Within r²SCAN with the coupling to phonons, orthorhombic LiNbB4 (Immm, no. 71) (spin-orbit: if heavy) is found to have a Sommerfeld coefficient γ (r2SCAN, SOC-corrected where applicable) of 3.65 mJ/(mol K²).